DFT results

At the HSE06 with spin–orbit coupling level, the Ga0.5Al0.5As–Cd0.3125Zn0.6875S heterointerface grown on GaAs(110) (remark: this method failed a lab check: barrier for electrons) shows an electron barrier from the first layer into the second of -0.630 eV.

At the r²SCAN+rVV10 level, alpha-gallium oxide hydroxide shows a theoretical band gap of 4.37 eV. Measurements on GaO(OH) (α, Pnma) find an optical gap of 5.27 eV (direct allowed transition, sol-gel dip-coated film on quartz, UV-VIS absorption).

According to r²SCAN+rVV10 with HSE06 band edges, a hexagonal PtSn(10-10)/cubic ZrOS(110) Schottky contact (remark: this method failed a lab check: a barrier's change between two metals on one substrate) has an electron barrier of 0.894 eV and a hole barrier of 2.59 eV.

At the a dielectric-dependent hybrid with spin–orbit coupling level, the β-Ga2O3–β-In0.25Al0.75GaO3 heterointerface grown on β-AlIn0.5Ga0.5O3(001) (remark: this method failed a lab check: barrier for holes) shows a hole barrier from the first layer into the second of 0.0317 eV.

According to r²SCAN+rVV10 with HSE06 band edges, a hexagonal Re(10-10)/rhombohedral Sr2NBr(10-14) Schottky contact (remark: this method failed a lab check: a barrier's change between two metals on one substrate) has an electron barrier of 0.831 eV and a hole barrier of 2.05 eV.

According to an estimate of the branch point (r²SCAN), Ga4O8Si [C2/m, No. 12] has a height of the branch point above the valence-band top of 3.02 eV.

According to r2SCAN meta-GGA, an ErSb contact on AlGaSb2(001) has an interface energy of 0.504 J/m².

According to r2SCAN meta-GGA, Ga2O8Si2Sr (011) [Pnma, No. 62] (remark: perhaps lowered by a distortion) has a surface energy of 0.99 J/m2.

According to r²SCAN with HSE06 band edges, MgTa on amorphous HfO2 (remark: a learned potential made the glass; doubtful) has a hole barrier of 4.63 eV.

At the r²SCAN+rVV10 level, cubic Li(110) on cubic NdB6(111) shows a work of separation of 1.47 J/m², a shortest distance across of 2.23 Å and a contact potential of -0.932 eV.

According to r²SCAN+rVV10 with HSE06 band edges, 1L-SbI3/1L-In2Se3-tet (remark: this method failed a lab check: barrier for holes) has a hole barrier from the lower sheet into the upper of 0.946 eV.

At the r²SCAN+rVV10 level, cubic Cu(111) on trigonal La2O3(0001) shows a shortest distance across of 2.15 Å and an interface dipole of 1.85 eV.

According to r2SCAN meta-GGA, Zr5Ge3 on Si(111) has an interface energy of 0.301 J/m².

According to r²SCAN+rVV10 with HSE06 band edges, P42/nmc ZrO2(101) on P63/m Sr3GaN3(0001) has a valence offset (film less substrate) of -1.85 eV and a conduction offset (film less substrate) of 2.42 eV.

According to r²SCAN+rVV10, rhombohedral RbPrSe2(10-14) on cubic Ge(100) has a work of separation of 0.778 J/m², a shortest distance across of 2.54 Å and an interface dipole of -1.28 eV.

According to HSE06 with spin–orbit coupling, the Ga0.1875Al0.8125P–GaP heterointerface grown on Al0.6875Ga0.3125P(110) has an electron barrier from the first layer into the second of 0.463 eV, a hole barrier from the first layer into the second of -0.493 eV, a theoretical first layer's gap of 2.24 eV and a theoretical second layer's gap of 2.21 eV.

According to r²SCAN+rVV10, TiSi2(010) (Fddd) on orthorhombic SrCaGe(001) (remark: this method failed a lab check: work of separation) has a work of separation of 1.74 J/m².

According to r²SCAN+rVV10 with HSE06 band edges, the cubic Si(100)/orthorhombic Bi2GeO5(110) interface, lattice match 2 has a valence offset (film less substrate) of 2.32 eV and a conduction offset (film less substrate) of -0.0918 eV.

At the r²SCAN+rVV10 level, tetragonal PbTiO3(100) on rhombohedral InSe(0001) shows a work of separation of 0.346 J/m², a shortest distance across of 2.96 Å and an interface dipole of 0.138 eV.

At the r²SCAN+rVV10 level, R-3m PdCoO2(0001) on P4/mcc NbTe4(100) shows a work of separation of 2.46 J/m², a shortest distance across of 2.42 Å and a contact potential of -0.319 eV.

At the r²SCAN+rVV10 level, tetragonal TiAlN2(001) [rock salt (100)] on tetragonal FePt(001) shows a work of separation of 3.09 J/m², a shortest distance across of 2.24 Å and a contact potential of -3.40 eV.

At the r²SCAN+rVV10 with HSE06 band edges level, the hexagonal GdInO3(10-10)/monoclinic As2Se3(010) interface (remark: 4f levels left out) shows a valence offset (film less substrate) of -0.714 eV and a conduction offset (film less substrate) of 0.862 eV.

According to r²SCAN+rVV10, hexagonal YSi2(10-11) on tetragonal BaSe3(101) (remark: this method failed a lab check: work of separation) has a work of separation of 0.894 J/m².

At the HSE06 hybrid DFT level, GaNO2Zn2 [P6_3mc, No. 186] shows a theoretical band gap of 2.51 eV.